Simulation summary

When Si2CGe (No. 156) is calculated with HSE06 hybrid DFT, the volume per atom is 15.2 Å³/atom. When Zn3S2Te (No. 156) (-0.5% equibiaxial strain in (0001)) is calculated with HSE06 hybrid DFT, the calculated band gap Eg is 1.24 eV. We ran HSE06+D3(BJ) on YInSe3 (No. 160) and found that its conduction-band effective mass is 0.20 m_0. When Mn2FePb (P4/mmm) is calculated with BEEF-vdW, the lowest q = 0 optical phonon frequency ν_opt (minus sign if imaginary) is 105.9 cm-1. We ran DFT (PBEsol) on Mg3GeO (No. 74) and found that its volume per atom is 14.9 Å³/atom. We ran PET-OMat-S+D3(BJ) (machine-learned potential) on LiAgS (Cmme) and found that its GH is 13.57 GPa, its Hill-averaged Young's modulus is 37.11 GPa, its VRH Poisson's ratio is 0.367, its longitudinal sound velocity vl (polycrystalline) is 3.790 km/s, its isotropic aggregate VS is 1.737 km/s and its θD from elastic constants is 222.1 K. When ZnAgAsO4 (No. 63) is calculated with MN12-SX, the calculated band gap Eg is 2.33 eV. When SrCuGa (No. 129) (in the unit cell of SrRhGa) is calculated with r2SCAN meta-GGA, the ρλ product along [001] is 38.99 10⁻¹⁶ Ω m². When Ba2MgCdGa6 (C222) is calculated with r2SCAN meta-GGA, the DOS within ~0.4 eV of EF is 0.325 states/eV per atom, the highest phonon frequency at q = 0 for the cell used in the calculation is 240.2 cm-1 and the BaMgGa3–BaCdGa3 mixing energy (I-4m2 endmembers as reference) is 1.216 meV/atom. When AgAl4 (No. 139) is calculated with HSE06 hybrid DFT, the calculated band gap Eg is 0.00 eV. We ran TASK on ordered In1.5Ga1.5As2Bi (No. 156) and found that its calculated band gap Eg is 0.00 eV. We ran DFT (PBEsol) on PbSn3Se3S (Amm2) (remark: doubtful: the cell and its end members may not have kept one structure) and found that its PbSn3Se4–PbSn3S4 mixing energy (Cmmm endmembers as reference) is 3.397 meV/atom.